Simulation summary

LiPd2Cu(110) slab [Fm-3m, no. 225], t_film = 10.6 Å by DFT (r2SCAN) -> work function 4.5 eV
CrMoCN(11-20) slab [P3m1, no. 156], t_film = 8.4 Å by DFT (PBE) (remark: doubtful) -> average nearest-neighbour interatomic distance 1.988 Å, distance between the top and bottom atomic planes of the slab 6.942 Å, smallest interatomic separation 1.860 Å